Calculated properties

NbSiO4 (Pmmn)
functional: a calculation of effective masses (r2SCAN on HSE06's structure, without spin-orbit coupling)
energy separation between the CBM and the opposite-spin conduction band edge: 0.00 eV
interband spacing to the next-higher band at the electron band edge: 0.55 eV
smallest energy separation to the next band among states near the valence band maximum: 0.00 eV
minimum eigenvalue of the hole effective-mass tensor: 1.17 mₑ
energy separation between the VBM and the opposite-spin valence band edge: 0.00 eV
splitting between the top two valence bands at the VBM: 0.00 eV

gallium selenide (Ga2Se5) (C2/c, #15)
functional: a calculation of effective masses (r2SCAN on HSE06+D3's structure, without spin-orbit coupling)
energy separation between the CBM and the opposite-spin conduction band edge: 0.00 eV
interband spacing to the next-higher band at the electron band edge: 0.08 eV
smallest energy separation to the next band among states near the valence band maximum: 0.00 eV
minimum eigenvalue of the hole effective-mass tensor: 0.62 mₑ
energy separation between the VBM and the opposite-spin valence band edge: 0.00 eV
splitting between the top two valence bands at the VBM: 0.00 eV